With GGA-PBEsol, we obtain for pyrochlore Os2Bi2O7 (under biaxial strain of +1.5% in the (001) plane, other dimensions fixed) an energy relative to the unstrained cell of 7.035 meV/atom and a mean in-plane stress, positive in tension of 6.295 GPa.